Computed values

Q: What does r2SCAN+D3(BJ) give for W2AlC (P63/mmc) (-1.5% biaxial strain in the (10-10) plane)?
A: The cell volume per atom is 12.8 Å³/atom.

Q: What does DFT (r2SCAN) give for cubic Rh3 Sb1 (Pm-3m, No. 221)?
A: The cell volume per atom is 15.1 Å³/atom.

Task: estimate the DFT (r2SCAN) result for orthorhombic As1 Ni5 (Cmmm, No. 65) (remark: doubtful).
Answer: cell volume per atom 11.0 Å³/atom

Task: estimate the DFT-PBEsol result for orthorhombic Li2 Rb2 Se1 Te1 (Imma, No. 74) (+1% uniaxial strain along [001]).
Answer: cell volume per atom 28.8 Å³/atom

Q: What does MACE-MPA-0 (machine-learned potential) give for rhombohedral Ge1 Se5 Sn4 (R-3m, No. 166)?
A: The cell volume per atom is 26.6 Å³/atom.

Task: estimate the hybrid DFT (HSE06) result for trigonal Ba2 Ra1 Se3 (P-3m1, No. 164).
Answer: cell volume per atom 37.6 Å³/atom

Q: What does hybrid DFT (HSE06) give for orthorhombic Mo1 Pt1 (Pmma, No. 51) (-1% uniaxial strain along [001])?
A: The cell volume per atom is 14.8 Å³/atom.

Task: estimate the DFT-PBEsol result for Pb2Fe2OS2F2 (I4/mmm) (-2% biaxial strain in the (001) plane).
Answer: cell volume per atom 15.4 Å³/atom

Task: estimate the MS2 result for rhombohedral Ag3 Bi2 Fr1 Rb2 (R-3m, No. 166).
Answer: cell volume per atom 35.8 Å³/atom

Task: estimate the DFT-PBEsol result for MgTiCuZn (F-43m) (+3% biaxial strain in the (110) plane).
Answer: cell volume per atom 15.5 Å³/atom

Q: What does r2SCAN+rVV10 give for rhombohedral Cl6 Na1 Rb2 Tl1 (R-3, No. 148)?
A: The cell volume per atom is 28.4 Å³/atom.

Q: What does PET-OMat-S (machine-learned potential) give for CaMn2O5 (Pmmn)?
A: The cell volume per atom is 12.5 Å³/atom.